Calculated properties

- epsilon-TaN in P6̄2m, #189: DFT (LDA) density of states within about 0.2 eV of the Fermi level 0.102 states/eV per atom
- BaLiAgGeSe₄ in I4̄, #82, neutral Se-on-Ge antisite, 32-atom cell, from the pure elements: DFT-PBEsol formation energy 2.21 eV
- NaLiSr₂H₆ in Fm3̄m, #225: DFT-PBE density 2.834 g/cm³, mean distance to the nearest neighbour 2.080 Å, mean distance from Sr to its 12 nearest neighbours 2.799 Å
- (112̄0)-oriented InGaS₃ surface in R3c, #161, 12.7 Å film: DFT-PBEsol ionization energy 6.60 eV
- InGaSbAs in R3m, (11-20) surface, 4.4 Å film: DFT-PBE electron affinity 3.75 eV
- WCo3 in Pm-3m, (111) surface, 8.3 Å film: DFT-PBE work function 5.13 eV
- Zn₃SeTe₂ in I4̄m2, #119, neutral Se-site vacancy, 30-atom cell: HSE06@PBE calculated widest gap near the Fermi level 2.282 eV, calculated gap between filled and empty levels 2.282 eV
- NaSbO₂ in C2/c, #15: MACE-MPA-0 (machine-learned potential) formation energy -1.65 eV per atom
- Sc₂InAlN₄ in C2/m, #12: DFT-PBE hole mass (harmonic mean over directions) 0.661 m_e, shear modulus (Hill average) 119.5 GPa, Young's modulus (Hill average) 298.4 GPa
- (100)-oriented RuB2-type OsB₂ surface, 8.7 Å film: DFT-PBE density of states within about 0.2 eV of the Fermi level 0.254 states/eV per atom
- ordered SnS₁.₅Se₀.₅ in Ima2, #46: r2SCAN+rVV10 calculated widest gap near the Fermi level 1.059 eV, calculated gap between filled and empty levels 1.059 eV
- AgInI₄ in P3̄m1, #164, substitutional Te impurity at the I site (site 3 of 4), 1 in 24: PBE+D3(BJ) density of states within about 0.4 eV of the Fermi level 0.698 states/eV per atom
- Ga₄AlP₄As in Cm, #8, substitutional Pb impurity at the Ga site (site 1 of 4), 1 in 12: DFT (r2SCAN) calculated widest gap near the Fermi level 0.866 eV, calculated gap between filled and empty levels 0.000 eV
- CsLiAu₂S₂ in C2/m, #12: DFT-PBE density 5.028 g/cm³, mean distance to the nearest neighbour 2.566 Å, lattice constant a 9.532 Å, lattice constant b 6.601 Å, lattice constant c 6.307 Å, β of the conventional cell 95.61 °
- (110)-oriented CsCl-type IrAl surface, 6.3 Å film: DFT-PBEsol mean distance to the nearest neighbour 2.556 Å, distance between the film's outermost nuclei 4.407 Å, shortest distance between two atoms 2.516 Å
- In₄AlPAs₄ in Imm2, #44: DFT-PBEsol volume 26.4 Å³ per atom